Simulation summary

compound, functional, remark, result
single Ru adatom on Mo(110) with 0.25 ML Co substituted into the top layer, PBEsol, the added element's arrangement is assumed, distance to the nearest Co atom (at its lowest site) 2.34 Å; height above the clean surface's outermost atom (at its lowest site) 1.47 Å; Bader charge (at its lowest site) -0.49 e; magnitude of its Hirshfeld spin moment (at its lowest site) 0.14 μB
a single Cu adatom on Co(0001) with Zr in a quarter of its top layer, RPBE, the added element's arrangement is assumed, distance to the nearest Co atom (at the easiest hop's saddle) 2.30 Å; height above the clean surface's outermost atom (at the easiest hop's saddle) 1.57 Å; Bader charge (at the easiest hop's saddle) -0.31 e; magnitude of its Hirshfeld spin moment (at the easiest hop's saddle) 0.02 μB
a single Rh adatom on Rh(111) with Co in a quarter of its top layer, PBEsol, the program warned about an electronic state; the added element's arrangement is assumed, distance to the nearest Co atom (at its lowest site) 2.27 Å; height above the clean surface's outermost atom (at its lowest site) 1.67 Å; Bader charge (at its lowest site) -0.07 e; magnitude of its Hirshfeld spin moment (at its lowest site) 1.00 μB
isolated Co adatom on one pseudomorphic Co layer grown on Cu(111), PBEsol, the added element's arrangement is assumed, distance to the nearest Co atom (at the easiest hop's saddle) 2.15 Å; height above the clean surface's outermost atom (at the easiest hop's saddle) 1.53 Å; Bader charge (at the easiest hop's saddle) 0.07 e; magnitude of its Hirshfeld spin moment (at the easiest hop's saddle) 2.14 μB